When the conversion of Ir(CH3CH(CH2)CH3)F5 + H to IrF5 + CH3CH(CH3)CH3 (all species adsorbed) on the Al/Ir termination of IrAl(110) is calculated with optB88-vdW//rev-vdW-DF2 (remark: this method puts whole depositions too far uphill; a bond is so stretched that an adsorbate may be little more than its pieces), the ΔE of reaction with adsorbates at infinite separation is -0.53 eV. We ran r2SCAN+rVV10//rev-vdW-DF2 on the decomposition of the MoH adsorbate to Mo and H adatoms on silicon-terminated Mo5Si3(110) (remark: this method puts whole depositions too far uphill) and found that its ΔE of reaction with adsorbates at infinite separation is 0.06 eV. We ran rev-vdW-DF2 on loss of one Br atom from adsorbed SiH2Br to the surface, forming SiH2* and Br*, on Si-terminated MoSi2(112) in the tetragonal phase (remark: not checked against measurements) and found that its ΔE of reaction with adsorbates at infinite separation is -0.48 eV. When iodine transfer from adsorbed Ta(NH3)I2 to the N-terminated ε-TaN(10-11) surface to form adsorbed Ta(NH3)I is calculated with rev-vdW-DF2 (remark: this method puts whole depositions too far uphill), the ΔE of reaction with adsorbates at infinite separation is -0.13 eV. We ran rev-vdW-DF2 on the reaction Ni(Cp)* → Ni* + (Cp)* on Si-terminated NiSi2(111) (remark: this method puts whole depositions too far uphill) and found that its ΔE of reaction with adsorbates at infinite separation is 0.28 eV. When the reaction cyclo[CCHCHCHCH]* → cyclo[CCCHCHCH]* + H* on Mo(111) is calculated with r2SCAN+rVV10//rev-vdW-DF2 (remark: not checked against measurements), the ΔE of reaction with adsorbates at infinite separation is -0.84 eV. We ran optB88-vdW//rev-vdW-DF2 on the reaction RhCp(CO)2* → Rh(CO)2* + (Cp)* on Rh(111) (remark: this method puts whole depositions too far uphill) and found that its ΔE of reaction with adsorbates at infinite separation is -0.68 eV. When the reaction OH* + ethanedithiol → C2H5S2* + H2O (ethanedithiol = 1,2-ethanedithiol) on amorphous HfO2 with 6.7 OH per 100 Å² of surface (1.19 nm² cell) is calculated with r2SCAN+rVV10 (remark: not checked against measurements; one patch of a glass that a learned potential made; the product isn't quite the equation's), the E(adsorbed products) − E(separated reactants) is -0.73 eV and the overall energy change of reaction from isolated reactants to isolated products is -0.25 eV. We ran RPBE//rev-vdW-DF2 on MoF3* → MoF2* + F* on the Mo/N-terminated β-Mo2N(001) surface (remark: this method puts whole depositions too far uphill) and found that its ΔE of reaction with adsorbates at infinite separation is 0.00 eV. We ran r2SCAN+rVV10//rev-vdW-DF2 on the reaction Al(C2H5)2(acac)* → Al(C2H5)2* + acac* on Al/Ni-terminated NiAl(110) (acac: acetylacetonate) (remark: this method puts whole depositions too far uphill) and found that its ΔE of reaction with adsorbates at infinite separation is 0.59 eV. We ran rev-vdW-DF2 on the reaction Al(CH3CH(CH2)CH3)(CH3CH(CH3)O)* → Al(CH3CH(CH2)CH3)* + CH3CH(CH3)O* on Al-terminated γ-TiAl(110) (remark: this method puts whole depositions too far uphill) and found that its ΔE of reaction with adsorbates at infinite separation is 0.21 eV. When the reaction C4H12NSi* + H2 → C4H13NSi + H* at a full inhibitor layer of bis(dimethylamino)dimethylsilane (bound by SiMe2(NMe2)2 + H* → SiC4H12N* + C2H7N; 3.1 per nm²) on amorphous Ta2O5 with 4.7 OH per 100 Å² of surface (1.27 nm² cell) is calculated with HSE06-D3(BJ)//r2SCAN+rVV10 (remark: r2SCAN+rVV10 missed its lab check on layers' densities and losses; one patch of a glass that a learned potential made; the slab has a lower form), the overall energy change of reaction from isolated reactants to isolated products is 1.55 eV. When the reaction cyclo[CH(Si)CHCHCHCH]* → (Cp)* + Si* on Si-terminated CoSi2(111) is calculated with rev-vdW-DF2 (remark: not checked against measurements), the ΔE of reaction with adsorbates at infinite separation is 0.22 eV. When the dissociation step *SiH3SiH2SiH2 → *SiH2SiH2 + *SiH3 on the (100) facet of CoSi terminated by both Co and Si is calculated with optB88-vdW//rev-vdW-DF2 (remark: not checked against measurements; an adsorbate has partly split), the ΔE of reaction with adsorbates at infinite separation is 0.09 eV. We ran r2SCAN on r2SCAN+rVV10 geometries on the reaction Al-N + H2 → Al-H + H-N of one molecule with one Al-N bond in AlN glass (at one 1.9 Å bond picked as typical, with the attacked Al bonded to 4 N, and the leaving N to 4 Al at angles of 112°, 116° and 121° to the bond) (remark: the same calculation in r2SCAN+rVV10 missed its lab check on reaction energies; a learned potential made the glass; other bonds change too; the search is unsure in glasses with a metal; the attacked bond doesn't fully break) and found that its ΔE_rxn (vs. free molecule + empty glass, negative = favourable) is 0.81 eV. When the reaction [C5H14NSi]* + TaCl5 → Cl* + [C5H14NSi]TaCl4* at a full inhibitor layer of (dimethylamino)trimethylsilane (bound by SiMe3(NMe2) → SiC5H14N* + ½ H2; 2.0 per nm²) on pristine W(110) (1.48 nm² cell) is calculated with r2SCAN+rVV10 (remark: not checked against measurements; other bonds change too), the E(adsorbed products) − E(separated reactants) is -2.01 eV. We ran r2SCAN+rVV10 on the reaction Ru(EtCp)2 → C14H17Ru* + H* (by C-H scission, and then H2O leaves to the gas; Ru(EtCp)2 = bis(ethylcyclopentadienyl)ruthenium) at a full inhibitor layer of (dimethylamino)trimethylsilane (bound by SiMe3(NMe2) + H* → SiC3H9* + C2H7N; 2.8 per nm²) on Cu2O(100) slab with 5.6 bridge-bonded OH per nm² (native Cu oxide model) (1.43 nm² cell) (remark: not checked against measurements; a surface atom is drawn up, over an unknown barrier) and found that its E(adsorbed products) − E(separated reactants) is 1.59 eV and its overall energy change of reaction from isolated reactants to isolated products is 3.02 eV. When the elementary step CCHCCHCH(C)O* + O* → CCHCCCH(C)O* + OH* on Ru(10-15) is calculated with optB88-vdW//rev-vdW-DF2 (remark: not checked against measurements), the ΔE of reaction with adsorbates at infinite separation is 0.65 eV. When the reaction O-H* + Ru(tmm)(CO)3 → O-Ru(CO)3(tmm·H)* (Ru(tmm)(CO)3 = tricarbonyl(trimethylenemethane)ruthenium) on amorphous SiO2 with 4.1 OH per 100 Å² of surface (1.45 nm² cell) is calculated with optB88-vdW//r2SCAN+rVV10 (remark: not checked against measurements; one patch of a glass that a learned potential made; the reference surface relaxed to a lower form; the slab has a lower form), the E(adsorbed products) − E(separated reactants) is -1.30 eV. When the reaction [CH3S]* + Ru(tmm)(CO)3 → [CH3S]Ru(tmm)(CO)2* + CO (Ru(tmm)(CO)3 = tricarbonyl(trimethylenemethane)ruthenium) at a full inhibitor layer of methanethiol (bound by MeSH → CH3S* + ½ H2; 6.1 per nm²) on pristine Cu(111) (1.48 nm² cell) is calculated with r2SCAN+rVV10 (remark: not checked against measurements), the E(adsorbed products) − E(separated reactants) is 0.95 eV and the overall energy change of reaction from isolated reactants to isolated products is 0.98 eV. When the reaction [C4H9O3P]H* + MoCl5 → [C4H9O3P]MoCl4* + HCl at a full inhibitor layer of butylphosphonic acid (bound by BuPO3H2 → PC4H10O3* + ½ H2; 5.6 per nm²), less one molecule per cell, on bare TiN(100) (1.78 nm² cell) is calculated with rev-vdW-DF2//r2SCAN+rVV10 (remark: not checked against measurements; other bonds change too), the E(adsorbed products) − E(separated reactants) is -0.02 eV. When the reaction Ti(N(CH3)2)2Cl2* + SiCl3* → Ti(N(CH3)2)2Cl* + SiCl4* on Si-terminated C54-TiSi2(111) is calculated with r2SCAN+rVV10//rev-vdW-DF2 (remark: this method puts whole depositions too far uphill), the ΔE of reaction with adsorbates at infinite separation is 1.15 eV. We ran rev-vdW-DF2//r2SCAN+rVV10 on the reaction O-H* + InMe3 → O-InMe2* + CH4 (first ligand exchange) on hydroxylated monoclinic ZrO2(-111), with 4.5 bridging OH per nm² (1.33 nm² cell) (remark: not checked against measurements) and found that its ΔE from infinitely separated reactants to infinitely separated products is -1.99 eV, its reaction energy ΔE_r before product desorption, referenced to the separated reactants is -2.15 eV and its energy cost of releasing the product molecule from the surface into the gas phase is 0.15 eV. We ran RPBE//rev-vdW-DF2 on SiHF3(ads) → SiF3(ads) + H(ads) on Ti5Si3(0001) with mixed Si/Ti termination (remark: not checked against measurements; the program warned about an electronic state; its magnetic state may differ from rev-vdW-DF2's) and found that its ΔE of reaction with adsorbates at infinite separation is -1.01 eV.